According to HSE06, HgCu4 [I4/m] has a lowest optical phonon at the zone centre (negative if imaginary) of 99.09 cm⁻¹.

According to r²SCAN, CsRb3H4Se4 [P1] (-2% uniaxial deformation along [100]) has a lowest optical phonon at the zone centre (negative if imaginary) of 25.99 cm⁻¹, a mean electronic relative permittivity of 2.878 and a long-wavelength refractive index (mean over directions) of 1.696.

According to PET-OMAD-S (machine-learned potential), GaIn3N3As [P3m1] has a lowest optical phonon at the zone centre (negative if imaginary) of 34.58 cm⁻¹.

According to MACE-MPA-0 (machine-learned potential), Sc8Zr2LiZn [I4/mmm] has a lowest optical phonon at the zone centre (negative if imaginary) of 76.16 cm⁻¹.